First-principles data

Task: estimate the LAK result for GaAlO3 (R32) (R32 order with 12% unlike pairs) (remark: doubtful: it includes the strain energy of another functional's geometry).
Answer: energy relative to the R-3 ordering 9.263 meV/atom

Task: estimate the DFT-PBE result for GaInO3 (R32, no. 155) (R3 chemical order, 75% hetero-pairs).
Answer: energy relative to the R-3 ordering 18.91 meV/atom